First-principles data

formula; symmetry; case; method; electron band mass [mₑ]
N; Immm; at 1.5 GPa; rev-vdW-DF2; 1.64
BaPb₂Te₃; P3̄m1; ε_biax = +1% in the (0001) plane; GLLB-SC; 0.22